First-principles data

At the DFT (r2SCAN) level, RaHfN<sub>2</sub> [P4/nmm] shows an electronic permittivity by r2SCAN of 6.47.
According to DFT (r2SCAN), BaHg(CO<sub>3</sub>)<sub>2</sub> [P2<sub>1</sub>/c] has an electronic permittivity by r2SCAN of 2.82.
According to DFT (r2SCAN), Sr<sub>3</sub>PBr<sub>3</sub> [Pm-3m] has an electronic permittivity by r2SCAN of 4.20.
At the DFT (r2SCAN) level, AgZnSi3P5 [P1] shows an electronic permittivity by r2SCAN of 11.38.